Pa2NpO7 in R-3m by DFT (r2SCAN) -> atomic volume 13.5 Å³ per atom
CsRb(SH)2 in Pm by r²SCAN+rVV10 -> atomic volume 27.9 Å³ per atom
monoclinic InAuPd4 in #12 by DFT (r2SCAN) -> atomic volume 16.0 Å³ per atom
CdGeI4 in C2/m by r²SCAN+rVV10 -> atomic volume 35.7 Å³ per atom
tetragonal GaZn3Mg4Ba2 in #115 by DFT (r2SCAN) -> atomic volume 26.3 Å³ per atom
HfPd9Sn2 in P4/mmm by DFT (r2SCAN) -> atomic volume 15.9 Å³ per atom
monoclinic PuPb2SrO6 in #12 by DFT (r2SCAN) -> atomic volume 17.1 Å³ per atom
CrPd4PtP in P4/mmm by DFT (r2SCAN) -> atomic volume 14.9 Å³ per atom